Calculations on LiTiPdAl (space group F-43m) with WC yield an energy of formation of -0.59 eV per atom.
Calculations on Al₂Ga₃YN₆ (space group P4̄m2, no. 115) with DFT (r2SCAN) yield a volume of 12.0 Å³ per atom.
With DFT (LDA), we obtain for Al₃GaAs₂PSb (space group Cm, no. 8) a volume of 23.1 Å³ per atom.
Calculations on SnAlTe₃ (space group P3̄1m, no. 162) with r2SCAN+rVV10+SOC (remark: doubtful) yield a hole mass (harmonic mean over directions) of 0.561 m_e.
With TM, we obtain for PbTe (space group P6₃/mmc, no. 194) (under biaxial strain of +1.2% in the (112̄0) plane) an energy relative to the unstrained cell of 1.812 meV/atom and a mean in-plane stress, positive in tension of 0.720 GPa.
With DFT-PBEsol, we obtain for Ti3Pt2Ga (space group P4/mmm) an elastic constant C33 of 278.4 GPa, an elastic constant C44 of 119.8 GPa, a Poisson's ratio (Hill average) of 0.287, a longitudinal speed of sound in a polycrystal of 5.181 km/s, a transverse speed of sound in a polycrystal of 2.830 km/s and an elastic Debye temperature of 380.8 K.
With DFT (r2SCAN), we obtain for RbCdBiF6 (space group P312) a volume of 20.6 Å³ per atom.
Calculations on ordered Hf₀.₇₅Zr₀.₂₅O₂ (space group P2/m, no. 10) with vdW-DF3-opt2 yield a hole mass (harmonic mean over directions) of 1.960 m_e.
Calculations on Ru₂HfP₂ (space group I4/mmm, no. 139) with AM05 yield a density of states within about 0.2 eV of the Fermi level of 0.344 states/eV per atom.
With r2SCAN+SOC, we obtain for GaAlPBi (space group Pmm2, no. 25) a volume of 25.7 Å³ per atom.
Calculations on Cd₂BeTe₃ (space group P3m1, no. 156) (under biaxial strain of -2.4% in the (0001) plane) with DD-r2SCANH+SOC yield a theoretical band gap of 1.78 eV.
With DFT (r2SCAN), we obtain for AlGaSSe₂ (space group Cc, no. 9) (-4.5% biaxial strain parallel to (001), zero out-of-plane strain) a theoretical smallest direct gap of 2.784 eV.
With HSE06+D3(BJ), we obtain for ordered Ge₀.₅Si₀.₅C (space group P6̄m2, no. 187) (under uniaxial strain of +1% in the [112̄0] direction, other dimensions fixed) a theoretical band gap of 2.04 eV.
Calculations on In₃AsS₃ (space group Cm, no. 8) with AM05 yield an energy of formation of -0.42 eV per atom.
With DFT (r2SCAN), we obtain for Mn₂CrSi (space group Fm3̄m, no. 225) a density of states within about 0.2 eV of the Fermi level of 0.641 states/eV per atom, a mean Fermi velocity of 2.373 10⁵ m/s, a shear modulus (Hill average) of 142.1 GPa, a Young's modulus (Hill average) of 366.3 GPa, an elastic constant C11 of 462.7 GPa and an elastic constant C12 of 202.8 GPa.
With MS0, we obtain for GaNaGeO₄ (space group I4̄, no. 82) a hole mass (harmonic mean over directions) of 2.701 m_e.
Calculations on Tl₂ZnSe₄ (space group I4̄2m, no. 121) with DFT-PBEsol yield a bulk modulus of 30 GPa.
With DFT (r2SCAN), we obtain for MoW₄Ta (space group Cmm2, no. 35) a density of states within about 0.2 eV of the Fermi level of 0.395 states/eV per atom, a Drude plasma energy (mean over directions) of 6.470 eV and a resistivity times mean free path, ρλ (mean over directions) of 10.24 10⁻¹⁶ Ω m².
With HSE06+D3(BJ), we obtain for Sc3HF2Br3I3 (space group Cm) an energy of formation of -2.23 eV per atom.
With r2SCAN+SOC, we obtain for V2NbRu (space group P4/mmm) a density of states within about 0.4 eV of the Fermi level of 0.627 states/eV per atom.
Calculations on AlAu₃ (space group Immm, no. 71) with HISS yield a theoretical band gap of 0.00 eV.
With HSEsol+SOC, we obtain for BaIn2Ga2 (space group I4/mmm) (at 6 GPa) a theoretical band gap of 0.00 eV.
With hybrid DFT (HSE06), we obtain for ScNaSTe (space group Cc, no. 9) a theoretical smallest direct gap of 2.662 eV and a hole mass (harmonic mean over directions) of 0.531 m_e.
With hybrid DFT (HSE06), we obtain for SnB₂O₃Cl₂ (space group P31m, no. 157) a mean electron mass of 0.70 electron masses.